TaNbN2 in Pmma, 1 + 1 superlattice / HISS / volume 10 Å³/atom
WPt2 in Immm, orthorhombic / RPA@r2SCAN / formation energy -0.4 eV/atom
Ta4Pt4SiGe3 in Pm, monoclinic / PET-OMAD-S (machine-learned potential) / formation energy -0.5 eV/atom
Ni4BC in P-3m1, trigonal, superlattice with a 2 + 2 repeat / DFT (r2SCAN) / volume 9 Å³/atom
Ba2Mg2BiSbH2 in P21/m, monoclinic, superlattice with a 2 + 2 repeat / PET-OMat-S (machine-learned potential) / volume 27 Å³/atom
Sr4BiSbBr2 in P21/m, monoclinic, superlattice with a 2 + 2 repeat / PBEsol+D3 / formation energy -1.6 eV/atom
La2FeIrPd2Sb4 in P4mm, 1 + 1 superlattice / MACE-MPA-0 (machine-learned potential) / formation energy -0.7 eV/atom
HfZrNi2Au2Al2 in P-3m1, trigonal, superlattice with a 2 + 2 repeat / PET-OMat-S (machine-learned potential) / arithmetic mean of the Voigt and Reuss shear moduli 56.32 GPa / VRH-averaged elastic modulus E 149.0 GPa / elastic constant C11 223.2 GPa / elastic constant C12 110.4 GPa / elastic constant C13 94.61 GPa / elastic constant C33 215.3 GPa
MgZnS2 in P3m1, trigonal, superlattice with a 1 + 1 repeat / DFT-PBEsol / harmonic mean of the directional hole effective masses 0.513 m_e / arithmetic mean of the Voigt and Reuss shear moduli 23.25 GPa / VRH-averaged elastic modulus E 62.50 GPa / Voigt-Reuss-Hill Poisson ratio ν_VRH 0.344 / longitudinal wave velocity of the polycrystalline aggregate 5.655 km s⁻¹ / speed of sound (shear waves, polycrystal) 2.756 km s⁻¹
NbSeS in P3m1, 3 + 3 superlattice / HSE12 / DOS within ~0.4 eV of E_F 0.576 states/eV per atom
LaYCd6 in P4/mmm, tetragonal, superlattice with a 3 + 3 repeat / PET-OMAD-S (machine-learned potential) / formation energy -0.3 eV/atom
Cs5KAs2 in P-6m2, hexagonal / DFT (r2SCAN) / volume 47 Å³/atom